α-cristobalite SiO2 (101) with silanol number α_OH = 4.9 nm⁻² (single silanols), Ga atom (in C6H19GaHfN3O2; bonded to 2 O, and to 2 O of the surface) of the adsorbed product of the step Ga-O-H* + Hf(NMe2)4 → Ga-O-Hf(NMe2)3* + HNMe2 (earlier: GaMe3 binds at O-H and loses Me as CH4, then H2O replaces the grafted group's Me with OH, releasing CH4 (twice)), coverage 0.61 per nm²; PBEsol ΔSCF on r2SCAN+rVV10 geometries (remark: not checked against measurements; the product may have lower forms); core-level Ga 2p3/2 binding-energy shift (relative to Ga bonded to 3 C in gaseous GaMe3): 0.46 eV
gaseous Ir(CO)3, name: tricarbonyliridium; B2GP-PLYP-D3(BJ)//ωB97X-D3(BJ) (remark: not checked against measurements); vertical ionization energy: 8.05 eV; adiabatic ionization energy: 7.75 eV; vertical electron affinity: 2.11 eV; adiabatic electron affinity: 2.78 eV; anion vertical detachment energy: 3.65 eV